Crystal & Case & Functional & Remark & C_Q (e²qQ/h) of ¹⁷O [MHz] \\
\hline
a-InGaZnO4 (cooling rate 3 K/ps) & O atom (bonded to 1 In, 1 Ga and 1 Zn; 2.36 Å from the defect) at an O vacancy holding one H (charge -1; as H on metal; the missing O was bonded to 2 Ga and 1 Zn; nearest metals Ga at 1.6 Å, Zn at 1.7 Å, Ga at 2.1 Å, Ga at 3.1 Å and Zn at 3.5 Å) & LAK on r²SCAN geometries & such values missed their lab check; a learned potential made the glass; it may ionize in a larger cell; metals trap two of the electrons, and in HSE06 such forms are almost never as stable as charge +1; the sign means little, as η is near 1 & -4.13 \\